First-principles data

compound  symmetry  method  modulus of elasticity in shear [GPa]  E [GPa]
orthorhombic WMo$_2$O$_8$  Cmmm, No. 65  r²SCAN+rVV10  91  242
tetragonal CoCu$_3$Al$_4$  P4/mmm, No. 123  r2SCAN meta-GGA  72  186
tetragonal ScNbGe  I4/mmm, No. 139  r2SCAN meta-GGA  44  117
monoclinic In$_6$Se$_7$  P2$_1$/m, No. 11  r2SCAN meta-GGA  19  50
monoclinic SrCo$_2$O$_4$  P2$_1$/m, No. 11  r2SCAN meta-GGA  86  220
orthorhombic Pt$_5$Ga$_3$  Cmmm, No. 65  r2SCAN meta-GGA  54  149
trigonal Sc$_3$ZnGa$_2$  P-3m1, No. 164  r2SCAN meta-GGA  47  118
hexagonal indium manganite  P6$_3$cm, No. 185  r2SCAN meta-GGA  70  186
HfMoGe  Pnma  DFT (PBEsol)  100  254
orthorhombic Zr$_2$Ni$_3$Ge$_4$  Cmce, No. 64  DFT (PBEsol)  80  207
orthorhombic TaNiB$_2$  Pnma, No. 62  r2SCAN meta-GGA  197  486
rhombohedral TlTmS$_2$  R-3m, No. 166  r²SCAN+rVV10  32  81